Simulation summary

monoclinic InGaZnO4 (P2/m, no. 10), tungsten–oxygen complex (W_In–O_i), cations ordered, In site, first shell of 6 O with mean distance 2.19 Å, m_tot = 1 μB at q = +2 and 0 μB at q = +1, metastable (not lowest-energy) state at q = +1 / r2SCAN (remark: one charge is never the lowest (negative U); this method missed its lab check) / (2+/+) defect level above the top of the valence band: 0.21 eV / (2+/+) defect level below the bottom of the conduction band: 1.58 eV